Calculated properties

tetragonal La2Cr2CSi2 in I4/mmm, tetragonal, (100)-oriented surface, 6.0-Å-thick slab by r2SCAN (remark: doubtful) -> surface energy 1.14 J/m2
tetragonal LaRhPF in P4/nmm, tetragonal, (100)-oriented surface, 7.8-Å-thick slab by PBEsol -> surface energy 1.19 J/m2
tetragonal titanium gallium nitride Ti3GaN in P4/mbm, tetragonal, (100)-oriented surface, 14.1-Å-thick slab by r2SCAN -> surface energy 2.21 J/m2
Mg2Pd3Sb in P-3m1, (10-10) surface, 11.7 Å film by LDA (remark: doubtful: it includes the strain energy of another functional's geometry) -> surface energy 1.42 J/m2
tetragonal Ag-Cu compound AgCu3 in P4/mmm, tetragonal, (110)-oriented surface, 5.7-Å-thick slab by r2SCAN -> surface energy 1.42 J/m2
tetragonal calcium aluminum selenide CaAl2Se4 in I422, tetragonal, (100)-oriented surface, 7.4-Å-thick slab by HISS (remark: doubtful: it includes the strain energy of another functional's geometry) -> surface energy 0.14 J/m2
hexagonal yttrium copper silicide YCuSi in P-6m2, hexagonal, (11-20)-oriented surface, 16.3-Å-thick slab by PET-OMat-S (machine-learned potential) -> surface energy 1.51 J/m2
cubic Mg-Ti-Au-Ag compound MgTiAuAg in F-43m, cubic, (110)-oriented surface, 6.8-Å-thick slab by r2SCAN+rVV10 -> surface energy 1.54 J/m2